First-principles data

* TiN(111) bearing a full monolayer of O on the next N sites, one third of them capped with H, vs. amorphous HfO₂ at 6.7 OH/nm², initial uptake of MoO2Cl2 after the inhibitor butanethiol (100 Pa; a layer with a one-molecule gap in each cell wherever it stays), precursor at 10 Pa: transition-state theory on rev-vdW-DF2//r²SCAN+rVV10 (no better than guessing on published processes) (remark: this method missed its lab check on sticking probabilities; first steps on ideal surfaces, not a film's selectivity; one patch of a glass that a learned potential made; the limits are for a further step that takes 1 s or no time; this approach missed its lab check on selectivity; uptake on oxidised TiN is rough) lower-bound log₁₀ uptake-rate ratio, oxidised TiN/HfO₂, at 250 °C -2.8, upper limit of log10 of the uptake rate on oxidized TiN over that on HfO₂ at 250 °C 1.2
* Al diffusion along the coincidence interface of Cu(111) with Ta-terminated WC-type TaN(0001), matched at 4:3 surface cells, rotated by 30°, TaN strained by -0.6% and -0.6%: r2SCAN meta-GGA (remark: this method missed its lab check; an idealized interface) energy of Al in the substitutional position above its ground-state configuration there 0.00 eV, energy of the Al_Cu–v_Cu pair above the most favourable Al configuration there 0.59 eV, interstitial or interstitialcy Al defect energy, with the most stable Al state there as zero 0.87 eV
* the gas-phase dissociative electron attachment e⁻ + GeH3(iPr) → GeH2(iPr)⁻ + H: B2GP-PLYP-D3(BJ)//ωB97X-D3(BJ) (remark: not checked against measurements) Eth (thermochemical, 0 K) 2.09 eV
* gas-phase reaction ZnH(OEt) → ZnH2 + MeCHO: CCSD(T)//PBE0-D3(BJ) (remark: not checked against measurements) reaction enthalpy ΔHr at T = 298 K 113.9 kJ/mol
* an O vacancy with added NH near the interface of amorphous Al2O3 on amorphous InGaZnO4, 5.1 Å into the amorphous Al2O3 from interface 1: HSE06 hybrid DFT (remark: one site in one model; the passivant doesn't stay bonded at the defect) net spin moment, q = +1 1 μB, largest Hirshfeld-projected spin on any one atom, an N atom, charge state +1 0.70 μB
* hydroxylated (101) surface of α-cristobalite SiO₂, 4.9 OH nm⁻², all single silanols, reaction O-SiH2I* + O3 → O-SiHI(OOOH)* (oxidant's insertion; following O-H* + SiH2I2 → O-SiH2I* + HI; the grafted Si is bonded to one O of the surface), 1.63 nm² cell: r²SCAN+rVV10 (remark: not checked against measurements; one determinant describes ozone poorly) activation barrier relative to the adsorbed state 0.30 eV, ETS − E(separated reactants) -0.11 eV, reverse reaction barrier 3.70 eV, overall activation energy, largest rise from any state to a later one 0.30 eV
* monoclinic gallium oxide, titanium–oxygen complex (Ti_Ga–Oᵢ), in its lowest form at each charge: DD-r²SCAN (remark: the pair may not be bound; the supercell may bias an open shell's anisotropy; not checked against measurements) lowest eigenvalue of the elastic dipole tensor in charge state +2, with the Fermi level at the VBM (positive for lattice expansion) 9.0 eV, second-largest principal value of the elastic dipole tensor Pij at q = +2 with the Fermi level at the valence band edge (positive sign for expansion) 12.4 eV, largest principal value of the elastic dipole tensor in charge state +2 with the Fermi level at the VBM (positive for lattice expansion) 14.3 eV
* one nitrogen atom incorporated on the silicon sublattice in the outermost plane of the silicon-terminated (021) face of ZrSi₂, axes c < a < b, N relaxes off the site: rev-vdW-DF2 height h of N above the top atoms of the bare surface 0.18 Å, off-centre displacement of the nitrogen atom 2.12 Å, d_min(N–Si) 1.76 Å, d_min(N–Zr) 2.10 Å, QTAIM charge of N -1.73 e, largest shift in a host atom's position 0.21 Å
* V_O with added N near the a-HfO₂/a-InGa₃Zn₂O₈ interface, 2.5 Å into the amorphous InGa3Zn2O8 from interface 1: HSE06 hybrid DFT (remark: one site in one model; includes a wider rearrangement of the stack; not checked against measurements) Eb(N) at constant q = +1 (vs. free N atom, Eb > 0 means bound) 3.70 eV, Eb(N) at constant q = 0 (vs. free N atom, Eb > 0 means bound) 3.72 eV, Eb(N) at EF = EC of a-InGa₃Zn₂O₈ (vs. free N atom, Eb > 0 means bound) 4.06 eV
* non-crystalline HfO₂ with 6.7 surface OH groups per square nanometer, reaction O-H* + Hf(NEtMe)4 → O-Hf(NEtMe)3* + HNEtMe (Hf(NEtMe)4 = tetrakis(ethylmethylamido)hafnium) at a full inhibitor layer of trimethoxy(propyl)silane (bound by Si(nPr)(OMe)3 + H* → SiC5H13O2* + CH4O; 2.5 per nm²), less one molecule per cell,, 1.19 nm² cell, gas at 10 Pa: transition-state theory on optB88-vdW//r²SCAN+rVV10 (remark: not checked against measurements; crowded by its periodic images; one patch of a glass that a learned potential made; with estimated vibrations) log₁₀ of the net reaction rate per surface site (s⁻¹) at 150 °C, side reactions ignored -6.4, log₁₀ of the net reaction rate per surface site (s⁻¹) at 250 °C, side reactions ignored -6.4, log₁₀ of the net reaction rate per surface site (s⁻¹) at 350 °C, side reactions ignored -6.4
* gaseous TiCl3(OSiMe3), name: trichloro(trimethylsiloxo)titanium: ωB97M-V//ωB97X-D3(BJ) energy of the relaxed cation relative to the cation at the neutral geometry -1.02 eV, ΔE for anion relaxation from the neutral equilibrium structure -0.73 eV
* hexagonal germanium dioxide, arsenic incorporated on the oxygen sublattice (AsO): r²SCAN with HSE06 band edges (remark: this method missed its lab check on levels) zero-phonon transition energy for hole capture by the q = -1 defect 4.37 eV, reorganization energy for hole capture by the q = -1 defect 1.16 eV, ⟨ħω⟩ (h⁺ capture, initial q = -1) 48 meV, lower bound on the electron–phonon coupling strength (Huang–Rhys S) for hole capture at defect charge -1 24.2, classical hole capture barrier (q = -1) 2.22 eV, FWHM at 300 K of the luminescence from hole capture by a centre of charge -1 0.65 eV
* wurtzite Al0.75Sc0.25N with B on 8.33% of the cation sites, (0001) film at 0% biaxial strain, one quasi-random Al32Sc12B4N48 cell: DFT-LDA (remark: not checked against measurements) lattice parameter a 3.186 Å, lattice constant c 4.902 Å
* bare NiAl (110) substrate, surface Al atom (bonded to 6 Ni and 4 Al, and to Br of the adsorbate; 0.1 Å below the adsorbate-free surface's top heavy atom; one of 2 alike) beside reacted Br2 (split into 2 × Br (on Al and Ni)), coverage 1.08 per nm²: RPBE ΔSCF on r²SCAN+rVV10 geometries (remark: its lab check passed, but had no case like this; its calibration, in a metal, may not carry over; other products may be lower) Al 2p3/2 binding energy (referenced to the Fermi level, calibrated to one measured line) 72.82 eV
* baddeleyite (zirconia), hydrogen in an interstitial position (Hᵢ), in the lowest form on its migration path: HSE06 hybrid DFT (remark: a rival form or path lies close; not checked against measurements) lowest eigenvalue of the elastic dipole tensor in charge state +1, with the Fermi level at the VBM (positive for lattice expansion) -1.4 eV, second-largest principal value of the elastic dipole tensor Pij at q = +1 with the Fermi level at the valence band edge (positive sign for expansion) 1.7 eV, largest principal value of the elastic dipole tensor in charge state +1 with the Fermi level at the VBM (positive for lattice expansion) 5.4 eV
* gaseous BeBr2, name: beryllium dibromide: binary-encounter-Bethe (BEB) theory on Hartree-Fock orbitals with an ωB97M-V threshold (remark: not checked against measurements) total electron-impact ionization cross section Q_ion(12 eV) 0.247 Å², total electron-impact ionization cross section Q_ion(15 eV) 1.83 Å², total electron-impact ionization cross section Q_ion(20 eV) 4.50 Å², total electron-impact ionization cross section Q_ion(30 eV) 7.47 Å², total electron-impact ionization cross section Q_ion(50 eV) 9.42 Å², total electron-impact ionization cross section Q_ion(70 eV) 9.50 Å²
* CH₂OH adsorbate on molybdenum (110) with ethylbenzene preadsorbed at an areal density of 1.7 nm⁻², 1.75 nm² cell, PhEt: ethylbenzene: rev-vdW-DF2 (remark: this method missed its lab check on clean surfaces; the search may have missed a lower arrangement of the layer) formation energy E_f with respect to gaseous CH₄, H₂O and H₂ 0.62 eV
* solution-phase equilibrium C₂H₄NO₂⁻ + [Ni(H₂O)₆]²⁺ ⇌ [Ni(C₂H₄NO₂)(H₂O)₄]⁺ + 2 H₂O (solvent: water), ligand, in any protonation state: glycinate: ωB97M-V/SMD//B3LYP-D4 with no outer waters (remark: this method missed its lab check; the method's mean absolute error on like measurements is 8.1 log units) base-10 logarithm of the binding constant K at 25 °C 15.3, standard reaction Gibbs energy at 25 °C -87.2 kJ/mol
* C on Si's site near the interface of SiO2 on the polar faces of 4H-SiC, 0.8 Å into the 4H-SiC from interface 1, the Si face, (0001), of 4H-SiC against SiO2, at a site bonded to 3 C + 1 O, Fermi level at the VBM of 4H-SiC, against graphite and Si: r2SCAN meta-GGA (remark: one site in one model; not checked against measurements) E_f (q = 0) 4.91 eV, E_f (q = -1) 7.28 eV
* neutral Na atom interacting with a neutral Cr atom in vacuum, lowest electronic state found, spin-unrestricted: scalar-relativistic LDA (remark: unlike r2SCAN's) net number of unpaired spins at a separation of 0.5 Å 1, net number of unpaired spins at a separation of 0.6 Å 1, net number of unpaired spins at a separation of 0.7 Å 1
* Sc3Cu4Ge4 (Immm), r2SCAN structure, axes a < b < c: PBEsol + Boltzmann transport with a constant mean free path (remark: the same calculation in r2SCAN missed its lab check; a component's sign depends on the scattering that is assumed; so anisotropic that a polycrystal's value can lie far from the mean) ordinary RH at 295 K (H ∥ a, low-field limit, negative if electron-like) 9.73 ×10⁻¹⁰ m³/C, normal Hall coefficient at 295 K (low field along b, negative for n-type conduction) 3.60 ×10⁻¹⁰ m³/C, RH (ordinary, B → 0, B ∥ c, T = 295 K, negative if electron-like) 12.0 ×10⁻¹⁰ m³/C, orientation-averaged normal Hall coefficient at 295 K (low field, negative for n-type conduction) 8.44 ×10⁻¹⁰ m³/C
* ordered Hf₀.₅Zr₀.₅O₂ (P1̄), chromium incorporated on the zirconium sublattice (CrZr), an ordered alloy: HSE06 hybrid DFT (remark: this method missed its lab check) most positive stable charge state 2 e, minimum stable charge q_min -2 e
* gas-phase ion-pair formation e⁻ + Ti(vinyl)(OMe)3 → Ti(OMe)3⁺ + C2H3⁻ + e⁻: PBE0-D3(BJ)//ωB97X-D3(BJ) (remark: not checked against measurements) Eth (thermochemical, 0 K) 8.79 eV
* anatase cell of 8 TiO₂ units with 1 Mg and 1 W occupying Ti positions, lowest arrangement found, stress-free, space group P-42m, the ideal anatase cell's axes a ≤ b: PBEsol on r²SCAN+rVV10 geometries (remark: not checked against measurements) average Born effective charge of Ti along the a axis 6.60 e, average Born effective charge of Ti along the b axis 6.60 e, average Born effective charge of Ti along the c axis 5.43 e, average Born effective charge of Mg along the a axis 2.64 e, average Born effective charge of Mg along the b axis 2.64 e, average Born effective charge of Mg along the c axis 2.41 e